DFT results

Within r2SCAN, Na_Ti in CsCl-type RuTi (doped with 6.25% sodium) is found to have a DOS near EF (about ±0.4 eV) of 0.289 states/eV per atom.
Cu_V in B2 RuV (doped with 12.5% copper) was studied in PBEsol, where its DOS near EF (about ±0.4 eV) equals 1.137 states/eV per atom.
Al_Sn in NiAs-type CuSn [P6_3/mmc] (1 out of 16) was studied in AM05, where its DOS near EF (about ±0.4 eV) equals 0.298 states/eV per atom.
Within PBEsol, Pd_Cu in L12 CuAu3 (doped with 12.5% palladium) is found to have a DOS near EF (about ±0.4 eV) of 0.302 states/eV per atom.
Within r²SCAN+rVV10, P_S (site 3 of 3) in Sc2Ge3S3Te3 [R3m] (doped with 16.7% phosphorus) is found to have a DOS near EF (about ±0.4 eV) of 0.262 states/eV per atom.
Hf substituting for Ta (site 1 of 2) in Ta4Mo3 [R-3m] (1 in 16) was studied in PBEsol, where its DOS near EF (about ±0.4 eV) equals 0.819 states/eV per atom.
Within TPSS, neutral Ar_i in AlNb4GeC2 [P-6m2] (calculated in a cell of 32 atoms) is found to have a DOS near EF (about ±0.4 eV) of 0.435 states/eV per atom.
Within PBEsol, Sn_In in Mg-Pd-In compound Mg2Pd9In [P4/mmm] (1 out of 4) is found to have a DOS near EF (about ±0.4 eV) of 0.831 states/eV per atom.